| Formula | Symmetry | System | Theory | Remark | Result |
|---|---|---|---|---|---|
| Re | P63/mmc | freestanding [2-1-10]-oriented nanowire, 1.25 nm in diameter,, 23 atoms per unit cell, T = 300 K, transport along the wire axis | r2SCAN | not checked against measurements | ballistic conductance for a Fermi level shift of -0.2 eV 16.8 G₀; ballistic conductance for a Fermi level shift of -0.1 eV 16.0 G₀; ballistic conductance for a Fermi level shift of +0.1 eV 18.2 G₀; ballistic conductance for a Fermi level shift of +0.2 eV 16.9 G₀ |
| IrSi | Pnma | freestanding [100]-oriented nanowire, 0.81 nm in diameter,, 20 atoms per unit cell, composition Ir10Si10, T = 300 K, transport along the wire axis | PBEsol on rescaled r²SCAN geometries | not checked against measurements; partly reconstructed from the ideal cut; gapped, so only thermal carriers conduct and the value is very unsure | ballistic conductance 0.784 G₀; ballistic conductance per unit cross-sectional area 0.120 ×10¹⁵ S/m²; bulk-normalized ballistic conductance per area 0.598; σ/σ_bulk in the constant relaxation time approximation with τ = τ_bulk 0.493 |
| VSi2 | P6222 | freestanding [2-1-10]-oriented nanowire, 0.65 nm in diameter,, 12 atoms per unit cell, composition V4Si8, T = 300 K, transport along the wire axis | r2SCAN | not checked against measurements; partly reconstructed from the ideal cut; magnetic here, unlike the bulk, perhaps spuriously; functionals differ widely on its moments; another spin state competes | ballistic conductance 1.49 G₀; ballistic conductance per unit cross-sectional area 0.349 ×10¹⁵ S/m²; bulk-normalized ballistic conductance per area 0.856; σ/σ_bulk in the constant relaxation time approximation with τ = τ_bulk 1.52; percentage of ballistic conductance carried by majority-spin electrons 66 % |
| PdSi | Pnma | freestanding [100]-oriented nanowire, 0.45 nm in diameter,, 6 atoms per unit cell, composition Pd3Si3, T = 300 K, transport along the wire axis | r2SCAN | not checked against measurements; partly reconstructed from the ideal cut; gapped, so only thermal carriers conduct and the value is very unsure | ballistic conductance 0.0008 G₀; ballistic conductance per unit cross-sectional area 0.0004 ×10¹⁵ S/m²; bulk-normalized ballistic conductance per area 0.0006; σ/σ_bulk in the constant relaxation time approximation with τ = τ_bulk 0.0001 |
| Cu3Al | Pmmn | freestanding [100]-oriented nanowire, 0.94 nm in diameter,, 24 atoms per axial period (Al6Cu18), b longer than a, at 300 K, conduction along the wire axis | r2SCAN | not checked against measurements | ballistic conductance 8.27 G₀; ballistic conductance per unit cross-sectional area 0.929 ×10¹⁵ S/m²; bulk-normalized ballistic conductance per area 0.884; σ/σ_bulk in the constant relaxation time approximation with τ = τ_bulk 0.808 |
| Ru2Al3 | I4/mmm | freestanding [110]-oriented nanowire, 0.44 nm in diameter,, 5 atoms per unit cell, composition Al3Ru2, T = 300 K, transport along the wire axis | PBEsol on rescaled r²SCAN geometries | not checked against measurements; functionals differ widely on its moments; its moments gain little, and may vanish with more k-points | ballistic conductance for a Fermi level shift of -0.2 eV 2.57 G₀; ballistic conductance for a Fermi level shift of -0.1 eV 1.37 G₀; ballistic conductance for a Fermi level shift of +0.1 eV 1.69 G₀; ballistic conductance for a Fermi level shift of +0.2 eV 1.05 G₀ |
| RhSi | Pnma | freestanding [100]-oriented nanowire, 0.61 nm in diameter,, 12 atoms per unit cell, composition Rh6Si6, T = 300 K, transport along the wire axis | r2SCAN | not checked against measurements; magnetic here, unlike the bulk, perhaps spuriously; functionals differ widely on its moments; another spin state competes | ballistic conductance for a Fermi level shift of -0.2 eV 2.35 G₀; ballistic conductance for a Fermi level shift of -0.1 eV 1.79 G₀; ballistic conductance for a Fermi level shift of +0.1 eV 2.06 G₀; ballistic conductance for a Fermi level shift of +0.2 eV 2.00 G₀ |
| OsAl | Pm-3m | freestanding [100]-oriented nanowire, 1.17 nm in diameter,, 24 atoms per unit cell, composition Al12Os12, T = 300 K, transport along the wire axis | PBEsol on rescaled r²SCAN geometries | not checked against measurements; functionals differ widely on its moments | ballistic conductance 12.1 G₀; ballistic conductance per unit cross-sectional area 0.868 ×10¹⁵ S/m²; bulk-normalized ballistic conductance per area 0.686; σ/σ_bulk in the constant relaxation time approximation with τ = τ_bulk 0.390 |
| Ta2Si | I4/mcm | freestanding [100]-oriented nanowire, 0.45 nm in diameter,, 6 atoms per unit cell, composition Ta4Si2, T = 300 K, transport along the wire axis | RPBE on rescaled r²SCAN geometries | not checked against measurements | ballistic conductance 2.49 G₀; ballistic conductance per unit cross-sectional area 1.21 ×10¹⁵ S/m²; bulk-normalized ballistic conductance per area 3.03; σ/σ_bulk in the constant relaxation time approximation with τ = τ_bulk 3.75 |